Calculated properties

r²SCAN + SOC gives valence-band holes in orthorhombic ZrTi2N4 (space group #63) (remark: The undoped crystal's own electrons and holes change the coefficient by 10 μV/K or more up to 10²¹ per cm³ at 300 K, up to 10²¹ at 600 K and up to 10²¹ at 900 K, and the second set's often at heavier doping and lower temperature too. Those values hang on the overlap, and on giving electrons and holes the same relaxation time. r2SCAN can close a real gap. HSE06 gives these bands no gap) a 600 K Seebeck coefficient when doped to 1e+18 carriers per cubic centimeter of 3 μV K⁻¹, a 600 K Seebeck coefficient when doped to 1e+19 carriers per cubic centimeter of 4 μV K⁻¹, a 600 K Seebeck coefficient when doped to 1e+20 carriers per cubic centimeter of 6 μV K⁻¹ and a 600 K Seebeck coefficient when doped to 1e+21 carriers per cubic centimeter of 31 μV K⁻¹.

r²SCAN + SOC gives conduction-band electrons in orthorhombic CsSCN (space group #62) a 600 K Seebeck coefficient when doped to 1e+18 carriers per cubic centimeter of -702 μV K⁻¹, a 600 K Seebeck coefficient when doped to 1e+19 carriers per cubic centimeter of -504 μV K⁻¹, a 600 K Seebeck coefficient when doped to 1e+20 carriers per cubic centimeter of -307 μV K⁻¹ and a 600 K Seebeck coefficient when doped to 1e+21 carriers per cubic centimeter of -125 μV K⁻¹.